First-principles data

| formula | case | functional | remark | log10 of the equilibrium fractional coverage of the molecular (non-dissociated) precursor state at 250 °C, ignoring its reactions |
|---|---|---|---|---|
| dehydrated a-SiO2 (1.4 free OH nm⁻², strained and exposed Si) | tricarbonyl(trimethylenemethane)ruthenium adsorbed on a full inhibitor layer of aniline (bound by aniline → C6H6N* + H*; 1.4 per nm²), A = 1.45 nm², P = 10 Pa | transition-state theory on HSE06-D3(BJ)//r2SCAN+rVV10 | not checked against measurements; one patch of a glass that a learned potential made; the slab has a lower form; with estimated vibrations | -7.3 |
| clean (100)-oriented TiN surface | (cyclopentadienyl)trimethoxohafnium adsorbed, A = 1.16 nm², P = 10 Pa | transition-state theory on r2SCAN+rVV10 | not checked against measurements; crowded by its periodic images | 0.0 |